DFT results

GdHAt2 [P6_3/mmc], on the lattice of LuHAt2 by MGGAC => total magnetic moment per atom 1.8 μB per atom
Ba3Ca [Fm-3m] by LDA => E_form 0.0 eV per atom
AgGa3As2Se2 [P-4m2] by PBEsol0 => theoretical electronic band gap 1.6 eV
LaThN2I [P21/m], at 3 GPa by MACE-MPA-0 (machine-learned potential) => mean atomic volume 25 Å^3/atom